DFT results

methyl-functionalized amorphous SiO2 (model of SiOCH) with 2.8 Si-CH3/nm² and 1.4 OH/nm², RuO4 adsorbed on a full inhibitor layer of butylphosphonic acid (bound by BuPO3H2 + OH* → PC4H10O3* + H2O; 0.7 per nm²), 1.45 nm² supercell, gas pressure 10 Pa by transition-state theory on r2SCAN+rVV10 (remark: not checked against measurements; one patch of a glass that a learned potential made; the slab may have a lower form; with estimated vibrations) => log10 θ_mol,eq (fractional, non-reactive) at 250 °C -8.1
amorphous Si3N4 with 4.3×10¹⁴ cm⁻² NH2 and 4.3×10¹⁴ cm⁻² NH, (cyclopentadienyl)tris(dimethylamido)hafnium adsorbed on a full inhibitor layer of methanesulfonic acid (bound by MeSO3H + NH2* → CH3SO3* + NH3; 3.4 per nm²), 1.16 nm² supercell, gas pressure 10 Pa by transition-state theory on HSE06-D3(BJ)//r2SCAN+rVV10 (remark: not checked against measurements; one patch of a glass that a learned potential made; the slab has a lower form; with estimated vibrations) => log10 θ_mol,eq (fractional, non-reactive) at 250 °C -7.7